CsSrI$_{3}$ (cesium strontium iodide) in Cmcm, orthorhombic by DFT (r2SCAN) → bulk modulus K 13 GPa
CuLuBaS$_{3}$ in Cmcm, orthorhombic by DFT (r2SCAN) → atomic volume 22.4 A^3/atom
Mn$_{3}$Se$_{4}$ in Fd-3m, cubic by r2SCAN+rVV10 (remark: the magnetic order is undecided) → magnetic moment per atom 1.14 μB/atom
Ti$_{3}$SiC$_{4}$ in Immm, orthorhombic by DFT (r2SCAN) → formation energy -0.36 eV per atom